2H-SiGe was studied in HSE06 hybrid DFT (remark: doubtful: it includes the strain energy of another functional's geometry), where its total energy per atom referenced to the zinc-blende (B3) structure equals 13.49 meV per atom.
Within PET-OMAD-S (machine-learned potential), wurtzite GaP (P6_3mc) is found to have a total energy per atom referenced to the zinc-blende (B3) structure of 6.24 meV per atom.
ZnSe (Fm-3m) was studied in HSE06 hybrid DFT (remark: doubtful: it includes the strain energy of another functional's geometry), where its total energy per atom referenced to the zinc-blende (B3) structure equals 329.7 meV per atom.